Q: What does DFT (r2SCAN) give for BaMg2Zr2O7 (I4/mmm)?
A: The distance to the next valence band is 0.00 eV.

Task: estimate the r2SCAN with spin–orbit coupling result for ThSc2Na2Te6 (No. 12).
Answer: valence spin splitting 0.00 meV, valence spin splitting coefficient α 0.00 eV Å, conduction spin splitting 0.00 meV and conduction spin splitting coefficient α 0.00 eV Å

Task: estimate the r2SCAN+U+rVV10 result for RbHgMnCl5 (C2/c).
Answer: net magnetic moment 0.00 μB per atom

Q: What does r2SCAN with spin–orbit coupling give for TaMgLaBaO6 (No. 216)?
A: The r2SCAN gap with the coupling is 3.67 eV.

Task: estimate the DFT (r2SCAN) result for InCu2LaSi (No. 129).
Answer: states at the Fermi level 0.38 per eV per atom

Task: estimate the hybrid DFT (HSE06) result for IrTiBa4O8 (No. 65).
Answer: calculated band gap 1.40 eV

Q: What does DFT (r2SCAN) give for ZrTiPdAu (P4mm)?
A: The mean Bader charge (Zr) is 1.12 e, the mean Bader charge (Ti) is 0.93 e, the mean Bader charge (Pd) is -0.92 e and the mean Bader charge (Au) is -1.09 e.

Task: estimate the DFT (r2SCAN) result for Ca2PdSn2 (C2/m).
Answer: volume 25.8 Å³ per atom

Task: estimate the DFT (r2SCAN) result for IrRh2Hf (No. 123).
Answer: shear modulus 140 GPa, Young's modulus 356 GPa, Poisson ratio 0.27, density 15.8 g/cm³, hydrostatic bulk modulus 259 GPa and universal anisotropy index 0.54

Q: What does DFT (r2SCAN) give for U2CoC2H (No. 71)?
A: The states at the Fermi level per eV per atom of its element (U 6d) is 0.26, the states at the Fermi level per eV per atom of its element (U 5f) is 1.76, the states at the Fermi level per eV per atom of its element (Co 3d) is 0.38, the states at the Fermi level per eV per atom of its element (C 2p) is 0.076 and the states at the Fermi level per eV per atom of its element (H 1s) is 0.022.

Task: estimate the DFT (r2SCAN) result for ZrNiAl-type AlPdY.
Answer: nearest neighbours (Pd–Al) 2.63 Å and nearest neighbours (Y–Pd) 2.95 Å

Task: estimate the DFT (r2SCAN) result for Pd2MnTi (No. 139).
Answer: field gradient Vzz (Ti) 0.39 ×10²¹ V/m², field gradient's asymmetry (Ti) 0.00, quadrupole coupling size (Ti) 2.31 MHz, highest NQR line (Ti) 0.496 MHz, field gradient Vzz (Mn) -0.89 ×10²¹ V/m² and field gradient's asymmetry (Mn) 0.00